HSE06 gives amorphous InGaZnO4 with one O atom replaced by Cl (O site, original bond lengths 1.91 Å (Zn) and 2.16, 2.16, 2.29 Å (In), Fermi energy at the CBM, relative to ½Cl2 and ½O2) (remark: a learned potential made the glass; not checked against measurements; one site in one model) a formation energy (charge +1) of 2.69 eV and a formation energy (charge -1) of 4.45 eV.
RPBE//rev-vdW-DF2 gives CCCH2CHO adsorbed on W(110) (remark: the same calculation in rev-vdW-DF2 missed its lab check) a formation energy (against CH4(g), H2O(g) and H2(g)) of 4.01 eV.
HISS predicts that the nitrogen-on-oxygen substitutional defect in amorphous indium-gallium-zinc oxide (In:Ga:Zn molar ratio of 1:3:2) (O site originally coordinated by two Ga (1.84, 1.85 Å) and one Zn (1.99 Å), Fermi level at the CBM, referenced to ½N2 and ½O2) (remark: a learned potential made the glass; not checked against measurements, and a related check on crystals missed; one site in one model) has a formation energy (charge +1) of 6.36 eV and a formation energy (charge -1) of 3.52 eV.
r²SCAN+rVV10//rev-vdW-DF2 gives AlH/Ni(111) (remark: the same calculation in rev-vdW-DF2 missed its lab check) a formation energy (against Al(s) and H2(g)) of -0.90 eV.
HSE06 predicts that an O vacancy near the interface of amorphous Al2O3 on amorphous In3GaZn2O8 (4.2 Å into the amorphous Al2O3 from interface 1, at a site bonded to 3 Al, Fermi level at the VBM of amorphous In3GaZn2O8, against O2 molecules) (remark: one site in one model; not converged with the cell's size; a lower structure may be missing; not checked against measurements) has a formation energy (charge +2) of -0.99 eV.
optB88-vdW//rev-vdW-DF2 predicts that Ni(CH2CHCH)Cp adsorbed on Si-terminated NiSi2(111) (remark: the same calculation in rev-vdW-DF2 missed its lab check) has a formation energy (against Ni(s), CH4(g) and H2(g)) of 7.82 eV.
HISS gives oxygen interstitial (O_i) in a-In-Ga-Zn-O with In:Ga:Zn = 5:1:3 (at a site where it rests at charge 0 as a peroxide ion, with O bonded to Zn at 2.02 Å, Zn at 2.03 Å, In at 2.40 Å, and O bonded to In at 2.13 Å, In at 2.14 Å, Fermi level at the conduction band minimum, against ½O2) (remark: a learned potential made the glass; not checked against measurements, and a related check on crystals missed; one site in one model; includes a lasting rearrangement of the glass) a formation energy (charge -2) of -1.63 eV.
r2SCAN gives F on O's site in amorphous In-Zn oxide (In:Zn = 1:3) (at an O site originally bonded to Zn at 1.92 Å, Zn at 1.96 Å, Zn at 1.99 Å, Zn at 2.02 Å, Fermi level at the conduction band minimum, against ½F2 and ½O2) (remark: a learned potential made the glass; not checked against measurements; one site in one model; includes a lasting rearrangement of the glass) a formation energy (charge +1) of -1.72 eV.
rev-vdW-DF2 gives atomic H adsorbed on Cu(111) (remark: this method missed its lab check) a formation energy (against H2(g)) of -0.20 eV.
r²SCAN+rVV10//rev-vdW-DF2 predicts that CH3CH(CH3)NCCHN adsorbed on the Al/Co-terminated CoAl(110) surface (remark: the same calculation in rev-vdW-DF2 missed its lab check; the energy of spin polarization is rev-vdW-DF2's; the slab's lower magnetic state isn't used) has a formation energy (against CH4(g), NH3(g) and H2(g)) of 4.84 eV.
RPBE//rev-vdW-DF2 gives Mo(cyclo[C(CHCH3)CHCHCHCHCH])(PhEt) adsorbed on Mo(110) precovered with 9.1 O per nm² (1.75 nm² cell, PhEt: ethylbenzene) (remark: the same calculation in rev-vdW-DF2 missed its lab check on clean surfaces) a formation energy (against Mo(s), CH4(g) and H2(g)) of 19.63 eV.
DD-PBE0 predicts that oxygen interstitial (O_i) in a-In-Ga-Zn-O with In:Ga:Zn = 1:4:1 (at a site where it rests at charge 0 as a peroxide ion, with O bonded to Ga at 1.85 Å, and O bonded to Ga at 1.87 Å, Ga at 2.26 Å, Fermi level at the conduction band minimum, against ½O2) (remark: a learned potential made the glass; not checked against measurements, and a related check on crystals missed; a single hole may be bound too weakly; one site in one model; includes a lasting rearrangement of the glass; a lower form of another sort isn't counted) has a formation energy (charge -1) of -0.30 eV.
r²SCAN+rVV10//rev-vdW-DF2 gives CH3N adsorbed on Co/Si-terminated CoSi(100) (remark: the same calculation in rev-vdW-DF2 missed its lab check; the slab's lower magnetic state isn't used) a formation energy (against CH4(g), NH3(g) and H2(g)) of 0.73 eV.
DD-PBE0 gives an O vacancy holding one H in amorphous In-Ga oxide (In:Ga = 3:1) (mean over sites, Fermi level at the conduction band minimum, against ½O2 and ½H2) (remark: a learned potential made the glass; not checked against measurements; some of its traps are shallow in r2SCAN, and may ionise in a larger cell) a formation energy (charge -1) of 4.63 eV.
HSE06 gives amorphous Ga2O3 with one O atom replaced by F (O site with O–Ga bonds of 1.81, 1.87 and 1.92 Å before defect formation, ε_F at the CBM, μ = ½E(F2) and ½E(O2)) (remark: a learned potential made the glass; not checked against measurements; one site in one model) a formation energy (charge +1) of 0.51 eV.
HISS predicts that amorphous gallium zinc oxide (1:5 Ga:Zn) with one O replaced by F (O site, host d(O–Zn) = 1.90, 1.95, 1.99, 2.06 Å, E_F = E_CBM, μ = ½E(F2) and ½E(O2)) (remark: a learned potential made the glass; not checked against measurements; one site in one model; includes a lasting rearrangement of the glass) has a formation energy (charge -1) of 0.19 eV.